Computed values

Task: estimate the r2SCAN+U result for Na₂BiMoF₈ in P2/m.
Answer: n(F 2p) per atom summed over filled states 5.7 and centre of gravity of the occupied F 2p states with respect to the top of the valence band -4.26 eV

Task: estimate the r2SCAN meta-GGA result for LaAu₃Zn₄ in P4/mmm (remark: elastically unstable).
Answer: density 10.4 g/cm^3

Task: estimate the r2SCAN+U result for Li₄SrCu₃F₁₂ in Im3̄.
Answer: VBM offset between the two spin channels 0.31 eV and opposite-spin CBM relative to the overall CBM 2.84 eV

Q: What does r2SCAN meta-GGA give for Hf₂TiSe₄ in C2/m?
A: The mean Bader basin volume V_Bader of Hf is 14.0 Å^3, the mean Bader basin volume V_Bader of Ti is 11.6 Å^3 and the mean Bader basin volume V_Bader of Se is 27.9 Å^3.

Q: What does r2SCAN meta-GGA give for Sc₂CuGe in P2₁/m?
A: The scandium 3d density of states at the Fermi energy per eV per scandium atom is 0.93, the copper 3d density of states at the Fermi energy per eV per copper atom is 0.098, the germanium 4s density of states at the Fermi energy per eV per germanium atom is 0.010 and the germanium 4p density of states at the Fermi energy per eV per germanium atom is 0.099.

Task: estimate the r2SCAN meta-GGA result for Pd₈AlGe₂ in C2/m.
Answer: cell volume per atom 15.0 A^3/atom

Task: estimate the r2SCAN meta-GGA result for Ti₂MnRu in P4/mmm.
Answer: magnetization M 0.17 μ_B/atom

Task: estimate the r2SCAN+rVV10 shifted to the HSE06 gap result for Ba₂GaSiP in P2₁/m.
Answer: long-wavelength index of refraction 3.79, ε_∞ 14.4, 589 nm refractive index 3.17, Δn (long-wavelength limit) 1.194, Δn(589 nm) 0.738 and direct optical absorption onset E_onset at 1 μm⁻¹ 0.78 eV